DFT results

At the r2SCAN level, orthorhombic TbRu₂P(121) (#62) shows a surface energy per unit area of 1.5 J/m2.
At the r2SCAN level, trigonal NiIr₂O₆(112̄1) (#150) shows a surface energy per unit area of 1.6 J/m2.
According to r²SCAN+rVV10, CuAu-ordered In₀.₅Ga₀.₅Sb(100) has a surface energy per unit area of 0.6 J/m2.
According to r2SCAN, the (0001) surface of Mg9W12(OH)2S24I4Cl12 (P3) (another cut) has a surface energy per unit area of 0.0 J/m2.
At the r2SCAN level, monoclinic ZnTi₂O₄F₂(010) (#5) shows a surface energy per unit area of 0.8 J/m2.
According to r2SCAN, trigonal Ti₃O(0001) (#163) has a surface energy per unit area of 2.0 J/m2.
According to r2SCAN, the (120) surface of Mg22SnTe24 (Amm2) has a surface energy per unit area of 0.5 J/m2.
At the r2SCAN level, trigonal Zr₉O₂N₄(101̄1) (#165) shows a surface energy per unit area of 2.1 J/m2.
At the PBEsol level, hexagonal Lu₃Y₃MoAs₂(101̄0) (#189) shows a surface energy per unit area of 1.0 J/m2.
According to r2SCAN, tetragonal BaCaPd₄Si₄(001) (#123) has a surface energy per unit area of 0.8 J/m2.
According to r2SCAN, the (111) surface of Pt5Ga3 (Pmma) has a surface energy per unit area of 1.4 J/m2.
According to r2SCAN, the (110) surface of FeCu2Al2 (I4/mmm) has a surface energy per unit area of 1.7 J/m2.